First-principles data

HfGaB4 in Immm; PBEsol; density of states within about 0.2 eV of the Fermi level 0.186 states/eV per atom